Computed values

PBEsol+DMFT predicts that LuTi2Ga4 (I4/mmm) has a max. long-lived d moment (PM state) of 0.310 μ_B, a maximum equal-time d-shell moment of 1.664 μ_B and a quasiparticle mass enhancement 1/Z of 1.222.